Simulation summary

Na3Gd2B3O9 (#38)
functional: DFT-r2SCAN
electron effective mass for density of states calculations: 1.1 m0
CB effective density of states at 300 K: 3e+19 cm⁻³
separation between the lowest conduction band and the next one of the same spin: 0.11 eV
hole effective mass: 2.8 m0
hole density-of-states effective mass: 3.2 m0
VB effective density of states at 300 K: 1.5e+20 cm⁻³

RbAs2F7 (#1)
functional: DFT-r2SCAN
electron effective mass for density of states calculations: 6.4 m0
CB effective density of states at 300 K: 4.1e+20 cm⁻³
energy distance from the lowest conduction band to the next: 0.10 eV
hole effective mass: 12 m0
hole density-of-states effective mass: 9.4 m0
VB effective density of states at 300 K: 7.2e+20 cm⁻³